First-principles data

| Compound | Symmetry | System | Functional | CBM depth below vacuum [eV] |
|---|---|---|---|---|
| CdHgZnS₃ | Cm | (010) face, 6.1 Å film | PBE | 4.3 |
| arsenic triselenide (As₂Se₃) | - | sheet | PBE | 4.3 |
| hafnium diselenide (HfSe₂) | - | sheet | PBE | 4.9 |
| ScZnAlO4 | R3m | (11-20) surface, 4.9 Å film | PBEsol | 3.4 |